Computed values

Crystal; Space group; Theory; Remark; Formation energy per atom [eV/atom]
Ag2ZnSiSSe3; Cm; LDA; doubtful: it includes the strain energy of another functional's geometry; -0.34
TaZn2Al; P4/mmm; r²SCAN; -; -0.21